DFT results

At the mBJ level, BaZrSn2O7 in C2 shows a hole mass (harmonic mean over directions) of 2.371 m_e.
According to MACE-MPA-0 (machine-learned potential), Ni2AuCu in I-4m2 (remark: without LO-TO splitting) has a highest zone-center phonon frequency of 216 cm-1.
According to PET-OMAD-S (machine-learned potential), Ca4GeTeSe4 in I4/m has a bulk modulus of 49 GPa.
At the BEEF-vdW level, a hafnium atom occupying a titanium lattice site in CaTiSb2 in R-3m (dopant: Hf, 25%) shows a density of states within about 0.4 eV of the Fermi level of 0.463 states/eV per atom.
At the GGA-PBEsol level, the (110) surface of BaAg2Sb2 in P4/nmm (4.8 Å film) shows a surface energy of 0.62 J/m2.
At the HSE level, a neutral rhenium vacancy in a sheet of ReOF2 (32-atom host supercell) (remark: doubtful: a missing or small moment may come from starting with too little spin, or none) shows a computed gap between filled and empty levels of 0.000 eV.
According to PET-OMat-S (machine-learned potential), a niobium atom occupying a scandium lattice site in rock-salt ScS (1 out of 16) has a substitution energy of 2.70 eV.
According to DFT-LDA, a neutral molybdenum-on-tellurium antisite (site 4 of 7) in TiMo3STe7 in Pm (24-atom simulation cell, with respect to the elemental phases) (remark: doubtful: it includes the strain energy of another functional's geometry) has a formation energy of 4.18 eV.
When BN (cubic, F-43m) is measured, the electron affinity is -0.3 eV. At the rev-vdW-DF2 level, a 2D sheet of h-BN in P63/mmc (2-layer slab) shows an electron affinity of 1.60 eV.
At the r²SCAN level, Mg3NiO4 in Cmmm shows a formation energy of -2.52 eV/atom.
At the optB88-vdW level, a neutral zinc vacancy (site 2 of 3) in MgZn6O7 in Imm2 (28-atom simulation cell, with respect to the elemental phases) (remark: doubtful: it includes the strain energy of another functional's geometry) shows a formation energy of 6.30 eV.
At the r²SCAN level, Zn3Hg2Se2Te3 in Imm2 shows a mean electron effective mass of 0.06 m_e.
According to r²SCAN, a neutral thallium vacancy (site 1 of 2) in FrTl3I4 in Cmmm (32-atom simulation cell, with respect to the elemental phases) has a formation energy of 2.28 eV.
At the PET-OMAD-S (machine-learned potential) level, Ag4Cd2Si2SeSTe6 in P1 shows a transverse speed of sound in a polycrystal of 1.578 km/s and an elastic Debye temperature of 172.9 K.
According to PET-MAD-S 1.6 (machine-learned potential), a neutral phosphorus-on-antimony antisite (site 4 of 5) in In3Ga3PSb5 in Cm (36-atom simulation cell, with respect to the elemental phases) has a formation energy of -0.24 eV.
At the r²SCAN level, a nickel atom occupying a lithium lattice site in cation-ordered rock-salt Li3NbO4 (1 out of 12) shows a substitution energy of 3.89 eV.
According to r²SCAN, Sn substituting for Al in Ag7Al in Fm-3m (1 in 4) has a density of states within about 0.4 eV of the Fermi level of 0.232 states/eV per atom.
According to GGA-PBEsol, Pt4ZnIn2Ga in Fmm2 has a density of states within about 0.4 eV of the Fermi level of 0.391 states/eV per atom.
At the r2SCAN+SOC level, an antimony atom occupying an arsenic lattice site in In3AsSSe2 in Pmn21 (1 out of 4) (remark: doubtful: it includes the strain energy of another functional's geometry) shows a substitution energy of 0.58 eV.
According to r²SCAN, V12Al3Sn in Fm-3 has a formation energy of -0.15 eV/atom.
According to r²SCAN, a Ba2AlSiP(010) slab in P21/m (13.0 Å thick) has an electron affinity of 2.48 eV.
According to GGA-PBEsol, a neutral germanium vacancy (next to 1 Ge and 3 Si) in Sn3Ge3Si4 in Cm (30-atom simulation cell, with respect to the elemental phases) (remark: doubtful: a label or description may not fit the structure that was computed) has a formation energy of 1.74 eV.
At the GGA-PBEsol level, CaPd2P2 in P2/m shows a density of states within about 0.4 eV of the Fermi level of 0.375 states/eV per atom.
According to MACE-MPA-0 (machine-learned potential), Co2PtCu4 in P1 has a shear modulus (Hill average) of 61.63 GPa, a Young's modulus (Hill average) of 163.7 GPa, a highest zone-centre vibration of the computed cell of 216.3 cm⁻¹, an energy of mixing from Pt3Cu4 and Co3Cu4 in the R3 structure of -13.64 meV/atom, a Poisson's ratio (Hill average) of 0.328 and a longitudinal speed of sound in a polycrystal of 4.685 km/s.
At the DD-r2SCANH level, a neutral H interstitial in CsAgC2 in P42/mmc (32-atom cell) shows a computed gap between filled and empty levels of 2.556 eV, a net spin moment of the cell of 1 μB and a largest spin moment on one atom of 0.252 μB.
At the LDA+U+SOC level, AuCu3-type TmIn3 shows a density of states within about 0.2 eV of the Fermi level of 0.408 states/eV per atom, a largest spin moment on one atom of 0.739 μB and a largest orbital moment on one atom, in size of 1.540 μB.
At the PET-OMAD-S+D3(BJ) (machine-learned potential) level, the (100) surface of In2Ga3As2Sb3 in Imm2 (8.6 Å film) shows a surface energy of 0.74 J/m2.
According to HSE06+D3, TeSePtS6 in Cm (remark: doubtful: the cell and its end members may not have kept one structure) has an energy of mixing from Te2PtS6 and Se2PtS6 in the C2/m structure of 10.26 meV/atom.
At the optB86b-vdW level, a gold atom occupying a platinum lattice site (next to 12 Pt) in Pt7Cu in Fm-3m (1 out of 28) (remark: doubtful: it includes the strain energy of another functional's geometry) shows a substitution energy of 0.52 eV.
According to GGA-PBEsol, the neutral oxygen interstitial in Ca2Pd6Sn in P-3 (27-atom simulation cell, with respect to the elemental phases) has a formation energy of -1.48 eV.
According to DFT-LDA, a Ni4Au2Si7(001) slab in C2/m (14.9 Å thick) has a density of states within about 0.2 eV of the Fermi level of 0.369 states/eV per atom.
According to HSE, an YIr2B2(010) slab in Fddd (4.6 Å thick) (remark: doubtful: it includes the strain energy of another functional's geometry) has a surface energy of 2.06 J/m2.